DFT results

Calculations on NH<sub>2</sub>O⁻ dissolved in water (singlet; ligand, in any protonation state: hydroxylamine) with ωB97M-V/SMD//B3LYP-D4 with no outer waters yield a net atomic charge of the most negative donor atom from IAO population analysis of -1 e and a highest IAO charge on any H atom of 0.267 e.

With ωB97M-V/SMD//B3LYP-D4 with no outer waters, we obtain for CH<sub>5</sub>N (solvent: water) (singlet; ligand, in any protonation state: methylamine) a net atomic charge of the most negative donor atom from IAO population analysis of -0.73 e and a highest IAO charge on any H atom of 0.294 e.

With ωB97M-V/SMD//B3LYP-D4 with no outer waters, we obtain for aqueous C2H10N2²⁺ (singlet, protonated at amine N ×2; ligand, in any protonation state: ethylenediamine) a net atomic charge of the most negative donor atom from IAO population analysis of -0.45 e and a highest IAO charge on any H atom of 0.400 e.

With ωB97M-V/SMD//B3LYP-D4 with no outer waters, we obtain for C<sub>7</sub>H<sub>5</sub>N<sub>2</sub>⁻ dissolved in water (singlet; ligand, in any protonation state: benzimidazole) a net atomic charge of the most negative donor atom from IAO population analysis of -0.59 e.

With ωB97M-V/SMD//B3LYP-D4 with no outer waters, we obtain for aqueous S²⁻ (singlet; ligand, in any protonation state: sulfide) a net atomic charge of the most negative donor atom from IAO population analysis of -2 e.

Calculations on aqueous Br⁻ (singlet) with ωB97M-V/SMD//B3LYP-D4 with no outer waters yield a net atomic charge of the most negative donor atom from IAO population analysis of -1 e.